First-principles data

| Compound | Space group | Functional | Shear elastic modulus [GPa] | Young's modulus of elasticity [GPa] |
|---|---|---|---|---|
| La3Ni2Si2B12 | I4/mmm | r2SCAN | 107.6 | 265 |